PBE+U predicts that BaScNiF7 in #15 has an E_f of -3.64 eV/atom.